Calculated properties

Cr$_2$Se$_6$ZnZr (Pmc2$_1$) was studied in r²SCAN+rVV10 (remark: the magnetic order is undecided), where its largest atomic moment equals 2.90 μB, its magnetisation equals 0.32 T and its lead of parallel spins over the best other order equals 0.0 meV per magnetic atom.
MnO$_4$Sr$_3$ (Pca2$_1$) was studied in r2SCAN, where its largest atomic moment equals 3.78 μB, its magnetisation equals 0.00 T and its lead of parallel spins over the best other order equals -131 meV per magnetic atom.
CoMoS$_6$Ti (Pm) was studied in r²SCAN+rVV10, where its largest atomic moment equals 1.13 μB and its size of the spin polarisation at Fermi level equals 50 %.
Within r2SCAN, O$_4$RuTi (I4$_1$md) is found to have a largest atomic moment of 0.96 μB, a magnetisation of 0.00 T, a size of the spin polarisation at Fermi level of 0.00 % and a lead of parallel spins over the best other order of -128 meV per magnetic atom.
Ni$_3$O$_5$Zr (P2$_1$/c) was studied in r²SCAN+U, where its largest atomic moment equals 1.66 μB, its magnetisation equals 0.00 T and its lead of parallel spins over the best other order equals -91 meV per magnetic atom.
Na10Ni7Al12O36 (C2/m) was studied in r2SCAN (remark: the magnetic order is undecided), where its largest atomic moment equals 1.63 μB, its magnetisation equals 0.04 T and its lead of parallel spins over the best other order equals 0.0 meV per magnetic atom.
Ag$_2$BaMnO$_6$ (P$\bar{1}$) was studied in r²SCAN+U (remark: the magnetic order is undecided), where its largest atomic moment equals 2.62 μB, its magnetisation equals 0.24 T and its lead of parallel spins over the best other order equals 0.0 meV per magnetic atom.
Within r2SCAN, D022-GeMn$_3$ (I4/mmm) is found to have a largest atomic moment of 3.72 μB, a magnetisation of 0.60 T, a size of the spin polarisation at Fermi level of 65 % and a lead of parallel spins over the best other order of -139.8 meV per magnetic atom. Experimentally, GeMn3 (I4/mmm) has an ordered moment of 1.9 μB (D0_22, for Mn, 298 K, composition Mn3.4Ge, site II) and a saturation magnetisation of 0.09 T (D0_22, 298 K).